| Crystal | Case | Method | Remark | C_Q(¹⁷O) [MHz] |
|---|---|---|---|---|
| amorphous InGaZnO4 | O atom (bonded to 2 In and 1 Zn; 3.27 Å from the defect) at an O vacancy holding one H (charge -1; as H on metal; the missing O was bonded to 2 Ga and 2 Zn; nearest metals Zn at 2.0 Å, Ga at 2.0 Å, Zn at 2.0 Å, Ga at 2.4 Å and Zn at 3.3 Å) | LAK on r²SCAN geometries | such values missed their lab check; a learned potential made the glass; metals trap two of the electrons, and in HSE06 such forms are almost never as stable as charge +1 | 4.25 |